Calculated properties

We ran PET-OMat-S (machine-learned potential) on a (001) slab of Nb2Co7 in #12 (11.7 Å film) (remark: doubtful) and found that its surface energy is 2.4 J/m². We ran r2SCAN meta-GGA on NbNiAl2 in I-4m2 and found that its lattice constant a is 3.785 Å and its lattice constant c is 8.115 Å. When Ga3Al2P5 in Imm2 is calculated with PBEsol+D3(BJ), the volume is 20 Å³ per atom. When Bi5SbS4Te5 in #1 is calculated with DFT-LDA, the calculated widest gap near the Fermi level is 0.425 eV and the calculated gap between filled and empty levels is 0.425 eV. When a Cl_{S} center in a sheet of MoSSe (1 in 12) is calculated with MVS (remark: doubtful), the work function is 4.6 eV. When Cr substituting for Cd in CdIn2O4 in I41/amd (1 in 4) is calculated with r2SCAN meta-GGA (remark: doubtful: the moment doesn't fit the electron count, so bands are partly filled on this k-mesh), the net spin moment of the cell is 3.778 μB and the largest spin moment on one atom is 3.158 μB. When RbKCd2As2 in #164 is calculated with DFT (PBEsol), the elastic constant C44 is 12.42 GPa, the Poisson's ratio (Hill average) is 0.243, the longitudinal speed of sound in a polycrystal is 3.358 km/s, the transverse speed of sound in a polycrystal is 1.958 km/s and the elastic Debye temperature is 207.2 K. When a (100) slab of Hf4Se in #122 (4.1 Å film) is calculated with DFT (PBEsol), the surface energy is 1.9 J/m². We ran DFT-LDA on Cu2SnCl6 in R3 (remark: doubtful) and found that its hole mass (harmonic mean over directions) is 3.270 m_e. We ran DFT (PBEsol) on an O_{i}[0] center in Cu2AsO4 in #141 (28-atom cell) and found that its density of states within about 0.4 eV of the Fermi level is 0.308 states/eV per atom, its spin polarisation near the Fermi level is -37.17 %, its net spin moment of the cell is 5.873 μB and its largest spin moment on one atom is 0.503 μB. When a (0001) slab of CdO in #194 (9.5 Å film) is calculated with PET-OMat-S (machine-learned potential), the surface energy is 0.5 J/m². As measured, CdO (Fm-3m) has a mean surface energy of 0.5 J/m² (rough surface enthalpy from heat of dissolution of powder, heat of solution calorimetry). When an Y_{Ca}[0] center in CaYSc2Se4 in #10 (32-atom cell) is calculated with HSE06 hybrid DFT, the density of states within about 0.4 eV of the Fermi level is 0.437 states/eV per atom. We ran vdW-DF-C09 on a (10-10) slab of Mg5Y in #155 (9.6 Å film) and found that its work function is 2.7 eV. We ran r2SCAN+rVV10 on a sheet of CrSeBr in Pmmn (2 layers) and found that its cleavage energy is 0.3 J/m². When the (001) surface of V3Mo in Cmcm (6.4 Å film) is calculated with DFT-LDA, the density of states within about 0.2 eV of the Fermi level is 1.298 states/eV per atom. When a Mo_{Nb} center (3-fold site) in HfNb2WC3 in #160 (1 in 14) is calculated with r2SCAN meta-GGA, the density of states within about 0.4 eV of the Fermi level is 0.308 states/eV per atom.